crystal	system	functional	remark	thermodynamic threshold energy at 0 K [eV]
process CCl2I(g) + e⁻ → CClI(g) + Cl⁺(g) + 2e⁻	-	PBE0-D3(BJ)//ωB97X-D3(BJ)	not checked against measurements	16.20
electron-impact fragmentation of Mo(CO)5(N2) gas into the anion Mo(CO)5⁻ and the cation N2⁺	-	PBE0-D3(BJ)//ωB97X-D3(BJ)	not checked against measurements	14.60
gas-phase dissociative ionization e⁻ + HfCl3(OMe) → HfCl2(OMe) + Cl⁺ + 2 e⁻	-	ωB97M-V//ωB97X-D3(BJ)	not checked against measurements	18.29
dissociative ionization of gas-phase PbOF2 by electron impact to give PbF2⁺ + O + 2e⁻	-	r2SCAN-D4//ωB97X-D3(BJ)	not checked against measurements	11.90
electron-induced cleavage of a free Mg(SiH3)2 molecule into neutral Mg(SiH3), the SiH3⁺ fragment ion and 2 outgoing electrons	-	PBE0-D3(BJ)//ωB97X-D3(BJ)	not checked against measurements	10.63
CHF2CH2 + F⁻ channel of DEA to gaseous CH2FCHF2	parent molecule: 1,1,2-trifluoroethane	ωB97M-V//ωB97X-D3(BJ)	not checked against measurements	1.43
process e⁻ + SnF(OH) → SnF⁻ + OH (DEA, gas phase)	-	ωB97M-V//ωB97X-D3(BJ)	not checked against measurements	3.05
the gas-phase ion-pair formation e⁻ + HfCl4(NHMe2) → HfCl4⁻ + HNMe2⁺ + e⁻	-	r2SCAN-D4//ωB97X-D3(BJ)	not checked against measurements	7.89
process CFClBrI(g) + e⁻ → CFBrI(g) + Cl⁺(g) + 2e⁻	-	r2SCAN-D4//ωB97X-D3(BJ)	-	16.01
gas-phase dissociative electron attachment e⁻ + WO(OMe) → WO + OCH3⁻	-	ωB97M-V//ωB97X-D3(BJ)	not checked against measurements; a ground state's spin is unsure	2.82
the gas-phase dissociative electron attachment e⁻ + RuH(CO) → RuH⁻ + CO	-	ωB97M-V//ωB97X-D3(BJ)	not checked against measurements; spin-contaminated	1.30
the gas-phase ion-pair formation e⁻ + FeCpH(CO)2 → FeCp(CO)2⁺ + H⁻ + e⁻	-	ωB97M-V//ωB97X-D3(BJ)	not checked against measurements; the double hybrid and the other functionals disagree	8.66
process MoH2F3(g) + e⁻ → MoHF3(g) + H⁺(g) + 2e⁻	-	PBE0-D3(BJ)//ωB97X-D3(BJ)	not checked against measurements	15.31
gas-phase dissociative ionization e⁻ + GaHMeCl → GaHCl + CH3⁺ + 2 e⁻	-	PBE0-D3(BJ)//ωB97X-D3(BJ)	not checked against measurements	13.09
the gas-phase dissociative electron attachment e⁻ + C2H5 → CH3CH + H⁻	parent molecule: ethyl radical	B2GP-PLYP-D3(BJ)//ωB97X-D3(BJ)	not checked against measurements; a ground state's spin is unsure	4.03
the gas-phase dissociative electron attachment e⁻ + SiMe2Br → SiMeBr⁻ + CH3	-	CCSD(T)//ωB97X-D3(BJ)	not checked against measurements	1.36
SbCl + O⁻ channel of DEA to gaseous SbOCl	-	CCSD(T)//ωB97X-D3(BJ)	not checked against measurements	3.15
gas-phase dissociative ionization e⁻ + SiH3(iPr) → SiH2(iPr) + H⁺ + 2 e⁻	-	r2SCAN-D4//ωB97X-D3(BJ)	not checked against measurements	17.34
the gas-phase dissociative ionization e⁻ + SiH3(nPr) → SiH3⁺ + nPr + 2 e⁻	-	r2SCAN-D4//ωB97X-D3(BJ)	not checked against measurements	11.60
gas-phase dissociative ionization e⁻ + n-C3F7OCF=CF2 → CF2CFOCF2CF2 + CF3⁺ + 2 e⁻	parent molecule: perfluoro(propyl vinyl ether)	PBE0-D3(BJ)//ωB97X-D3(BJ)	-	12.74
gas-phase dissociative ionization e⁻ + GaMe2F → GaMe2⁺ + F + 2 e⁻	-	r2SCAN-D4//ωB97X-D3(BJ)	not checked against measurements	11.78
gas-phase dissociative electron attachment e⁻ + Ti(NH2)2(NMe2) → Ti(NH2)(NMe2) + NH2⁻	-	B2GP-PLYP-D3(BJ)//ωB97X-D3(BJ)	not checked against measurements; a structure keeps a stray imaginary mode	3.47
gas-phase ion-pair formation e⁻ + HfCl2(NEtMe) → HfCl(NEtMe)⁺ (rearranged) + Cl⁻ + e⁻	-	ωB97M-V//ωB97X-D3(BJ)	not checked against measurements	7.79
gas-phase dissociative electron attachment e⁻ + Ru(OMe) → Ru + OCH3⁻	-	ωB97M-V//ωB97X-D3(BJ)	not checked against measurements; an atom's spin-orbit lowering may be too small	1.42
gas-phase dissociative ionization e⁻ + SiH2F(NsBu2) → SiH2(NsBu2) + F⁺ + 2 e⁻	-	ωB97M-V//ωB97X-D3(BJ)	not checked against measurements	24.14
process TaO2F(g) + e⁻ → TaOF(g) + O⁺(g) + 2e⁻	-	B2GP-PLYP-D3(BJ)//ωB97X-D3(BJ)	not checked against measurements	20.59
gas-phase dissociative electron attachment e⁻ + ZrMe3 → ZrMe2⁻ + CH3	-	ωB97M-V//ωB97X-D3(BJ)	not checked against measurements	2.50
gas-phase dissociative electron attachment e⁻ + Hf(NMe2)2(OH) → Hf(NMe2)2 + OH⁻	-	ωB97M-V//ωB97X-D3(BJ)	not checked against measurements	3.65
process SnF2Br2(g) + e⁻ → SnF2Br(g) + Br⁺(g) + 2e⁻	-	B2GP-PLYP-D3(BJ)//ωB97X-D3(BJ)	not checked against measurements	14.67
gas-phase ion-pair formation e⁻ + GaH(OEt) → GaH⁻ + OEt⁺ (rearranged) + e⁻	-	PBE0-D3(BJ)//ωB97X-D3(BJ)	not checked against measurements	8.44
gas-phase dissociative ionization e⁻ + BMe2F → BMeF + CH3⁺ + 2 e⁻	-	ωB97M-V//ωB97X-D3(BJ)	not checked against measurements	14.33
the gas-phase dissociative ionization e⁻ + GaMe2(tBu) → GaMe2 + tBu⁺ + 2 e⁻	-	PBE0-D3(BJ)//ωB97X-D3(BJ)	not checked against measurements	9.29